LAK ΔSCF on r²SCAN geometries run on W(110)/a-Al2O3/W(110) stack with 6.2 extra O atoms per nm², O atom (bonded to 2 Al at 1.84 to 1.88 Å and 2 W at 2.14 to 2.23 Å; 2.8 Å from the defect's centre; 1.7 Å into the amorphous Al2O3 from the electrode's outer plane) at H on O's site (1.5 Å into the amorphous Al2O3 from the electrode's outer plane) in a stack (remark: atoms' shifts narrowly missed their lab check; one small model of the interface; the stack has a lower, rebuilt form; includes a wider rearrangement of the stack; atoms move off their sites; the oxide's binding energies are probably too high) finished: Fermi-level-referenced O 1s binding energy (calibrated with one measured line) = 531.42 eV